Simulation summary

1. SiH3N(CH3)2 adsorbed on the Ni/Si-terminated (111) surface of NiSi at an acetylacetonate precoverage of 1.9 nm⁻², 1.54 nm² cell, acac: acetylacetonate: rev-vdW-DF2 (remark: an adsorbed state may be short-lived) d_C–N of the adsorbed species 1.45 Å, d_N–Si of the adsorbed species 1.73 Å, maximum Si–H bond distance in the adsorbate 1.51 Å
2. CHCN/RuAl(110) with mixed Al/Ru termination: rev-vdW-DF2 d_C–N of the adsorbed species 1.29 Å